Ba3AlO4F in I4/mcm, (112) surface | r²SCAN (remark: may be polar) | specific surface energy: 1.32 J/m²
K₂ZnV₂O₇ in C2/c, #15, (130)-oriented surface | r²SCAN+U | specific surface energy: 0.38 J/m²
DyScRhAg in F4̄3m, #216, (111)-oriented surface | GGA-PBEsol | specific surface energy: 1.29 J/m²
chalcopyrite BeSiN2 in I-42d, (102) surface | r²SCAN | specific surface energy: 2.86 J/m²
Ag₂GeTe₃ in Cc, #9, (110)-oriented surface | r²SCAN+rVV10 | specific surface energy: 0.38 J/m²
hafnium oxide in C2/m, #12, (100)-oriented surface | r²SCAN | specific surface energy: 1.17 J/m²
hexagonal zirconium monoxide, (112̄2)-oriented surface | r²SCAN | specific surface energy: 1.77 J/m²
KAu8Ga14 in P-3m1, (0001) surface | r²SCAN+rVV10 | specific surface energy: 0.56 J/m²
Ta₃SeS₈ in P2₁/m, #11, (101̄)-oriented surface | r²SCAN+rVV10 (remark: perhaps lowered by a distortion) | specific surface energy: 0.25 J/m²
NdCrOS₂ in C2/m, #12, (001)-oriented surface | r²SCAN (remark: may be polar) | specific surface energy: 1.17 J/m²
La3In2Ga3O12 in Ia-3d, (110) surface | r²SCAN | specific surface energy: 1.56 J/m²
TiMoRu₂ in Fm3̄m, #225, (110)-oriented surface | GGA-PBEsol | specific surface energy: 2.20 J/m²
LiCaAsO₄ in P31c, #159, (112̄1)-oriented surface | r²SCAN (remark: perhaps lowered by a distortion) | specific surface energy: 0.92 J/m²
MgBe₄TeSe₄ in I4̄, #82, (120)-oriented surface | r²SCAN+rVV10 | specific surface energy: 0.62 J/m²
RbBa2TiO4F in I4/mcm, (100) surface | r²SCAN | specific surface energy: 0.69 J/m²
MgBe₃GeN₄ in P3m1, #156, (101̄2)-oriented surface | r²SCAN (remark: may be polar) | specific surface energy: 1.44 J/m²
CuPt₃O₄ in Cmmm, #65, (100)-oriented surface | r²SCAN+rVV10 | specific surface energy: 1.65 J/m²
barium cerate in Pnma, #62, (010)-oriented surface | r²SCAN | specific surface energy: 0.83 J/m²
Mg2P2Se6 in P-31c, (0001) surface | r²SCAN+rVV10 | specific surface energy: 0.13 J/m²
CaCdS₂ in P3m1, #156, (112̄2)-oriented surface | r²SCAN | specific surface energy: 0.60 J/m²
Ca₅Ga₂Sb₆ in Pbam, #55, (041)-oriented surface | r²SCAN | specific surface energy: 0.57 J/m²
CaAg₄Al₈Si in P4mm, #99, (201)-oriented surface | r²SCAN | specific surface energy: 1.10 J/m²
Ba₂HfO₄ in I4/mmm, #139, (001)-oriented surface | r²SCAN | specific surface energy: 0.59 J/m²
CsBaLaTe₇ in Cmcm, #63, (010)-oriented surface | r²SCAN+rVV10 | specific surface energy: 0.17 J/m²